DFT results

crystal  symmetry  functional  remark  mixing enthalpy with respect to Im-3m Ti5Ni3 and Im-3m Ti5Cu3 [meV/atom]
Ti5CuNi2  I4/mmm  r2SCAN+rVV10  doubtful: the cell and its end members may not have kept one structure  4.993